Simulation summary

cesium cadmium triiodide (CsCdI3) in Pnma, #62; r2SCAN+rVV10 (remark: the crystal is unstable); reaction energy for loss of iodine as a solid 0.93 eV atom⁻¹
CaAc2S4 in I-42d, #122; DFT (r2SCAN); mean atomic volume 25.5 Å³ per atom